formula, symmetry, theory, result
Sc2O2S, P-3m1, MVS, effective mass of electrons 0.82 mₑ
BeCN2, I-4m2, HSE, theoretical band gap Eg 5.02 eV
CuIn5S4Se4, P-42m, HSE, theoretical direct band gap 1.232 eV
trigonal Ba2PbS3, P-3m1, SCAN+rVV10, E_f -1.84 eV per atom